Calculated properties

We ran ωB97X-D3(BJ) on the prereaction complex for gas-phase formation of Rh(CH3CH2O)F5 and HF from RhF6 and CH3CH2OH by protonolysis (spin quartet) and found that its H-F distance (bond that the reaction forms) is 1.13 Å and its H-F Mayer bond order (bond that the reaction forms) is 0.53.